Calculated properties

| Crystal | Symmetry | Case | Theory | Distance from the P atom to its nearest neighbour, Zn (charge +1) [Å] | Distance from the P atom to its nearest neighbour, Se (charge 0) [Å] | Distance from the P atom to its nearest neighbour, Zn (charge -1) [Å] |
|---|---|---|---|---|---|---|
| magnesium zinc selenide MgZnSe2 | P-4m2 | P at an interstitial site (P_i), alloy with ordered site occupancies | hybrid DFT (HSE06) | 2.27 | 2.22 | 2.25 |